Within HSE06 hybrid DFT, a neutral As-on-Ga antisite defect (AsGa) (site 1 of 2) in In₂Ga₂N₃As (Cm) (32-atom cell, from the pure elements) (remark: doubtful: it includes the strain energy of another functional's geometry) is found to have a formation energy of 3.18 eV. A neutral Sr vacancy (VSr) in Sr₂In (I4/mmm) (27-atom cell, In-rich) was studied in DFT (PBEsol), where its formation energy equals 1.10 eV. A neutral C vacancy (VC) in Hf₂ZnC (R3̄m) (28-atom cell, from the pure elements) was studied in r²SCAN-L (remark: doubtful: it includes the strain energy of another functional's geometry), where its formation energy equals 3.16 eV. A neutral S-on-Mo antisite in WMo2SnS8 (P-6m2) (48-atom cell, from the pure elements) was studied in HSE06+D3(BJ) (remark: doubtful: it includes the strain energy of another functional's geometry), where its formation energy equals 6.61 eV. Within r2SCAN meta-GGA, a neutral Cd vacancy (VCd) (site 3 of 3) in Cd₃Hg₄ZnTe₈ (Pm) (32-atom cell, from the pure elements) is found to have a formation energy of 2.35 eV. Within r2SCAN meta-GGA, the neutral Cd self-interstitial (Cdᵢ) in CsCdZn₃As₃ (Pmm2) (32-atom cell, from the pure elements) (remark: doubtful) is found to have a formation energy of 2.53 eV. A neutral Zn-on-As antisite defect (ZnAs) in Pt₅ZnAs (P4/mmm) (28-atom cell, from the pure elements) was studied in SevenNet-l3i5 (machine-learned potential), where its formation energy equals 0.45 eV. Within r2SCAN meta-GGA, a neutral Sr vacancy (VSr) (site 4 of 4) in Ba₃Sr₅Ti₈O₂₄ (P4/mmm) (40-atom cell, from the pure elements) is found to have a formation energy of 9.73 eV. Within PBEsol+D3, a neutral Sn vacancy (VSn) in CsSn₂Br₅ (Fmmm) (32-atom cell, from the pure elements) (remark: doubtful: it includes the strain energy of another functional's geometry) is found to have a formation energy of 2.85 eV. A neutral Pd vacancy (VPd) in Pd₃TlH (Pm3̄m) (40-atom cell, from the pure elements) was studied in r2SCAN meta-GGA, where its formation energy equals 0.75 eV. Within DFT (PBEsol), a neutral Se-on-S antisite (site 7 of 7) in Cd5Zn3S7Se (P3m1) (48-atom cell, from the pure elements) is found to have a formation energy of 0.18 eV. A neutral S vacancy (VS) (next to 1 H) in HSbS₂ (P1̄) (32-atom cell, from the pure elements) was studied in MS1 (remark: doubtful: it includes the strain energy of another functional's geometry), where its formation energy equals 0.99 eV. Within DFT (PBEsol), a neutral Y vacancy in YRh2Sn (P63/mmc) (32-atom cell, from the pure elements) is found to have a formation energy of 4.66 eV. Within HSE06 hybrid DFT, a neutral S vacancy (VS) (next to 1 Cd, 2 Hg and 1 Zn) in Cd₂HgZnS₄ (P1) (32-atom cell, from the pure elements) (remark: doubtful: it includes the strain energy of another functional's geometry) is found to have a formation energy of 1.89 eV. Within r2SCAN meta-GGA, a neutral O vacancy (VO) (site 2 of 3) in double perovskite LiLa₂ReO₆ (40-atom cell, from the pure elements) is found to have a formation energy of 5.07 eV. Within DFT (PBEsol), a neutral Te-on-Sb antisite defect (TeSb) in Ba₄SbTe₂Br (I4/mmm) (40-atom cell, from the pure elements) (remark: doubtful) is found to have a formation energy of -1.24 eV.